First-principles data

PET-OMat-S (machine-learned potential) gives Ir substituting for Pd (IrPd) in pyrite-type palladium pernitride (Pa-3) (substitution level 1/16) an energy of substitution of 0.10 eV.
r²SCAN+D3(BJ) gives Sb substituting for Te (SbTe) (site 1 of 4) in Hf1 Se2 Te4 Zr2 (P1) (substitution level 1/16) a unit-cell edge length a of 3.907 Å, a cell length b of 6.576 Å, a lattice parameter c of 10.33 Å, a doped-site bond distance d_avg, averaged over the 3 nearest neighbours of 2.848 Å and a ΔV/V (per-atom volumes) of -1.098 %.
hybrid DFT (HSE06) gives the magnesium zinc mercury selenide Mg2ZnHgSe4 (Cm) an electron band mass of 0.15 m_0.
hybrid DFT (HSE06) predicts that neutral antisite Ti on the Mo sublattice (TiMo) in titanium niobium molybdenum carbide Ti4NbMo3C4 (R3m) (24-atom supercell) has a N(E) within ~0.4 eV of EF of 0.562 states/eV per atom.